DFT results

- amorphous InGaZnO4 (a-InGaZnO4), O atom (bonded to 1 In, 2 Ga and 1 Zn at 1.86 to 2.27 Å), quenched sample no. 6, free of defects: DFT (r2SCAN) (remark: such values missed their lab check; a learned potential made the glass) electric quadrupole coupling constant C_Q of the O-17 nucleus -2.36 MHz, η (EFG) 0.10
- amorphous oxide with a metal composition of In:Ga:Zn = 2:1:1, O atom (bonded to 2 In, 1 Ga and 1 Zn at 1.85 to 2.41 Å), quenched sample no. 3, free of defects: HSE06 on r²SCAN geometries (remark: such values missed their lab check; a learned potential made the glass) electric quadrupole coupling constant C_Q of the O-17 nucleus -3.13 MHz
- non-crystalline In-Ga oxide of metal composition In:Ga = 3:1, O atom (bonded to 1 In and 2 Ga; 3.27 Å from the defect) at an O vacancy (charge +2; the missing O was bonded to 3 In and 1 Ga; nearest metals In at 2.4 Å, In at 2.4 Å, In at 2.7 Å, Ga at 3.0 Å and Ga at 3.5 Å): LAK on r²SCAN geometries (remark: such values missed their lab check; a learned potential made the glass; includes a lasting rearrangement of the glass) electric quadrupole coupling constant C_Q of the O-17 nucleus 5.57 MHz
- amorphous In-Ga-Zn oxide (In:Ga:Zn = 1:1:2), O atom (bonded to 1 Ga and 2 Zn; 3.18 Å from the defect) at interstitial H (charge -1; as a hydroxyl; nearest metals Zn at 2.3 Å, Zn at 2.4 Å, In at 2.5 Å, Ga at 2.6 Å and Ga at 2.8 Å): HSE06 on r²SCAN geometries (remark: such values missed their lab check; a learned potential made the glass; it may ionize in a larger cell; metals trap two of the electrons, and in HSE06 such forms are almost never as stable as charge +1; the sign means little, as η is near 1) electric quadrupole coupling constant C_Q of the O-17 nucleus 4.11 MHz
- non-crystalline Ga-Zn oxide of metal composition Ga:Zn = 1:2, O atom (bonded to 4 Zn; 2.99 Å from the defect) at interstitial H (charge +1; as a hydroxyl; nearest metals Ga at 2.4 Å, Zn at 2.4 Å, Zn at 2.4 Å, Zn at 2.7 Å and Zn at 2.9 Å): LAK on r²SCAN geometries (remark: such values missed their lab check; a learned potential made the glass; includes a lasting rearrangement of the glass) electric quadrupole coupling constant C_Q of the O-17 nucleus 2.29 MHz
- amorphous In2O3 (a-In2O3), O atom (bonded to 4 In; 2.90 Å from the defect) at interstitial H (charge +1; as a hydroxyl; nearest metals In at 2.5 Å, In at 2.6 Å, In at 2.7 Å, In at 2.8 Å and In at 3.0 Å): LAK on r²SCAN geometries (remark: such values missed their lab check; a learned potential made the glass) electric quadrupole coupling constant C_Q of the O-17 nucleus 2.14 MHz
- amorphous In-Ga oxide (In:Ga = 1:5), O atom (bonded to 3 Ga; 2.76 Å from the defect) at an O vacancy (charge 0; the missing O was bonded to 3 Ga; nearest metals Ga at 1.5 Å, Ga at 1.6 Å, Ga at 2.3 Å, In at 3.1 Å and Ga at 3.4 Å): DFT (r2SCAN) (remark: such values missed their lab check; a learned potential made the glass) electric quadrupole coupling constant C_Q of the O-17 nucleus 5.91 MHz, η (EFG) 0.34
- amorphous oxide with a metal composition of In:Ga:Zn = 1:4:1, O atom (bonded to 3 Ga and 1 Zn; 3.07 Å from the defect) at interstitial H (charge -1; as a hydroxyl; nearest metals Ga at 2.4 Å, Zn at 2.5 Å, Zn at 2.5 Å, Ga at 2.8 Å and In at 3.0 Å): HSE06 on r²SCAN geometries (remark: such values missed their lab check; a learned potential made the glass; it may ionize in a larger cell; metals trap two of the electrons, and in HSE06 such forms are almost never as stable as charge +1) electric quadrupole coupling constant C_Q of the O-17 nucleus 3.47 MHz
- non-crystalline In-Zn oxide of metal composition In:Zn = 1:1, O atom (bonded to 2 In and 2 Zn; 3.70 Å from the defect) at an O vacancy (charge 0; the missing O was bonded to 3 In; nearest metals In at 1.8 Å, In at 1.9 Å, In at 2.7 Å, Zn at 3.0 Å and Zn at 3.3 Å): DFT (r2SCAN) (remark: such values missed their lab check; a learned potential made the glass) electric quadrupole coupling constant C_Q of the O-17 nucleus -1.55 MHz, η (EFG) 0.59
- amorphous In-Ga-Zn oxide (In:Ga:Zn = 4:1:1), O atom (bonded to 2 In, 1 Ga and 1 Zn; 2.36 Å from the defect) at interstitial H (charge -1; as H on metal; nearest metals In at 1.8 Å, In at 2.1 Å, Zn at 2.2 Å, Zn at 2.8 Å and Ga at 3.0 Å): HSE06 on r²SCAN geometries (remark: such values missed their lab check; a learned potential made the glass; the structure isn't a minimum in HSE06; usually not the lowest form at this charge) electric quadrupole coupling constant C_Q of the O-17 nucleus -2.00 MHz
- amorphous In-Ga-Zn oxide (In:Ga:Zn = 10:1:1), O atom (bonded to 3 In at 2.05 to 2.21 Å), defect-free, quenched sample 3: r²SCAN with semicore states (remark: such values missed their lab check; a learned potential made the glass) electric quadrupole coupling constant C_Q of the O-17 nucleus 5.73 MHz
- non-crystalline Ga-Zn oxide of metal composition Ga:Zn = 5:1, O atom (bonded to 3 Ga at 1.84 to 1.94 Å), quenched sample no. 2, free of defects: HSE06 on r²SCAN geometries (remark: such values missed their lab check; a learned potential made the glass) electric quadrupole coupling constant C_Q of the O-17 nucleus 4.60 MHz
- amorphous oxide with a metal composition of In:Ga:Zn = 2:2:1, O atom (bonded to 4 In at 2.12 to 2.26 Å), quenched sample no. 2, free of defects: LAK on r²SCAN geometries (remark: such values missed their lab check; a learned potential made the glass) electric quadrupole coupling constant C_Q of the O-17 nucleus -2.83 MHz
- amorphous Ga2O3, O atom (bonded to 3 Ga; 3.52 Å from the defect) at an O vacancy (charge +2; the missing O was bonded to 3 Ga; nearest metals Ga at 2.3 Å, Ga at 2.4 Å, Ga at 2.7 Å, Ga at 3.0 Å and Ga at 3.3 Å): HSE06 on r²SCAN geometries (remark: such values missed their lab check; a learned potential made the glass) electric quadrupole coupling constant C_Q of the O-17 nucleus 5.02 MHz
- amorphous Ga-Zn oxide (Ga:Zn = 1:1), O atom (bonded to 1 Ga and 3 Zn at 1.89 to 2.06 Å), defect-free, quenched sample 1: DFT (r2SCAN) (remark: such values missed their lab check; a learned potential made the glass) electric quadrupole coupling constant C_Q of the O-17 nucleus 1.67 MHz, η (EFG) 0.86
- amorphous oxide with a metal composition of In:Ga:Zn = 1:2:1, O atom (bonded to 2 In and 1 Ga; 3.23 Å from the defect) at interstitial H (charge -1; as H on metal; nearest metals In at 1.8 Å, In at 2.6 Å, In at 3.2 Å, In at 3.4 Å and Ga at 3.4 Å): DFT (r2SCAN) (remark: such values missed their lab check; a learned potential made the glass; usually not the lowest form at this charge) electric quadrupole coupling constant C_Q of the O-17 nucleus 4.08 MHz, η (EFG) 0.36
- amorphous In-Ga-Zn oxide (In:Ga:Zn = 3:1:2), O atom (bonded to 2 In and 2 Zn; 3.36 Å from the defect) at interstitial H (charge -1; as H on metal; nearest metals Zn at 1.8 Å, In at 1.8 Å, Ga at 2.3 Å, Zn at 2.6 Å and In at 3.5 Å): HSE06 on r²SCAN geometries (remark: such values missed their lab check; a learned potential made the glass; usually not the lowest form at this charge) electric quadrupole coupling constant C_Q of the O-17 nucleus -2.36 MHz
- non-crystalline In-Ga oxide of metal composition In:Ga = 1:1, O atom (bonded to 3 In and 1 Ga at 1.87 to 2.61 Å), quenched sample no. 3, free of defects: HSE06 on r²SCAN geometries (remark: such values missed their lab check; a learned potential made the glass) electric quadrupole coupling constant C_Q of the O-17 nucleus 3.67 MHz
- amorphous In-Zn oxide (In:Zn = 2:1), O atom (bonded to 2 In and 2 Zn at 2.00 to 2.19 Å), defect-free, quenched sample 1: HSE06 on r²SCAN geometries (remark: such values missed their lab check; a learned potential made the glass) electric quadrupole coupling constant C_Q of the O-17 nucleus -2.80 MHz
- amorphous oxide with a metal composition of In:Ga:Zn = 4:2:3, O atom (bonded to 1 In and 3 Zn at 1.92 to 2.16 Å), quenched sample no. 6, free of defects: LAK on r²SCAN geometries (remark: such values missed their lab check; a learned potential made the glass; the sign means little, as η is near 1) electric quadrupole coupling constant C_Q of the O-17 nucleus -1.83 MHz
- amorphous In-Zn oxide (In:Zn = 1:5), O atom (of a hydroxyl; neighbours Zn at 2.00 Å (which has 3 O), Zn at 2.01 Å (4 O), Zn at 2.02 Å (4 O); H at 1.021 Å; 1.02 Å from the defect) at interstitial H (charge -1; as a hydroxyl; nearest metals Zn at 2.4 Å, Zn at 2.5 Å, Zn at 2.5 Å, Zn at 2.6 Å and Zn at 2.7 Å): LAK on r²SCAN geometries (remark: such values missed their lab check; a learned potential made the glass; metals trap two of the electrons, and in HSE06 such forms are almost never as stable as charge +1; includes a lasting rearrangement of the glass; the sign means little, as η is near 1) electric quadrupole coupling constant C_Q of the O-17 nucleus 3.31 MHz, η (EFG) 0.91
- amorphous In-Ga-Zn oxide (In:Ga:Zn = 2:3:1), O atom (bonded to 1 In and 2 Ga; 2.71 Å from the defect) at an O vacancy holding one H (charge +1; as H on metal; the missing O was bonded to 2 In and 1 Ga; nearest metals Ga at 1.7 Å, In at 2.1 Å, In at 3.3 Å, In at 3.5 Å and Ga at 3.6 Å): LAK on r²SCAN geometries (remark: such values missed their lab check; a learned potential made the glass) electric quadrupole coupling constant C_Q of the O-17 nucleus 4.79 MHz
- amorphous oxide with a metal composition of In:Ga:Zn = 2:1:2, O atom (bonded to 2 Ga and 1 Zn; 3.78 Å from the defect) at interstitial H (charge -1; as H on metal; nearest metals Zn at 1.6 Å, In at 2.1 Å, Zn at 2.5 Å, Ga at 2.5 Å and Zn at 3.2 Å): DFT (r2SCAN) (remark: such values missed their lab check; a learned potential made the glass; usually not the lowest form at this charge; includes a lasting rearrangement of the glass) electric quadrupole coupling constant C_Q of the O-17 nucleus 4.70 MHz, η (EFG) 0.75
- non-crystalline Ga-Zn oxide of metal composition Ga:Zn = 1:5, O atom (bonded to 1 Ga and 2 Zn; to 1 Ga and 3 Zn without the defect; 2.64 Å from the defect) at an O vacancy (charge +2; the missing O was bonded to 1 Ga and 3 Zn; nearest metals Zn at 2.3 Å, Zn at 2.4 Å, Ga at 2.7 Å, Zn at 2.7 Å and Zn at 3.2 Å): HSE06 on r²SCAN geometries (remark: such values missed their lab check; a learned potential made the glass) electric quadrupole coupling constant C_Q of the O-17 nucleus 5.43 MHz
- amorphous oxide with a metal composition of In:Ga:Zn = 5:1:6, O atom (bonded to 2 In, 1 Ga and 1 Zn; to 1 In, 1 Ga and 2 Zn without the defect; 4.00 Å from the defect) at interstitial H (charge -1; as a hydroxyl; nearest metals Zn at 2.4 Å, Zn at 2.5 Å, Zn at 2.5 Å, Ga at 2.7 Å and In at 2.8 Å): HSE06 on r²SCAN geometries (remark: such values missed their lab check; a learned potential made the glass; it may ionize in a larger cell; metals trap two of the electrons, and in HSE06 such forms are almost never as stable as charge +1; includes a lasting rearrangement of the glass; the sign means little, as η is near 1) electric quadrupole coupling constant C_Q of the O-17 nucleus 3.51 MHz
- amorphous In-Ga-Zn oxide (In:Ga:Zn = 1:3:2), O atom (neighbours Ga at 1.91 Å (which has 5 O), Zn at 1.94 Å (4 O), Zn at 2.07 Å (4 O), Zn at 2.22 Å (4 O); 3.93 Å from the defect) at an O vacancy (charge 0; the missing O was bonded to 3 In and 1 Ga; nearest metals Ga at 1.7 Å, In at 2.2 Å, In at 2.5 Å, In at 2.6 Å and Zn at 3.1 Å): LAK on r²SCAN geometries (remark: such values missed their lab check; a learned potential made the glass) electric quadrupole coupling constant C_Q of the O-17 nucleus 3.92 MHz, η (EFG) 0.35
- amorphous In-Ga-Zn oxide (In:Ga:Zn = 1:1:4), O atom (bonded to 1 Ga and 3 Zn at 1.86 to 2.06 Å), defect-free, quenched sample 4: DFT (r2SCAN) (remark: such values missed their lab check; a learned potential made the glass) electric quadrupole coupling constant C_Q of the O-17 nucleus -2.50 MHz, η (EFG) 0.70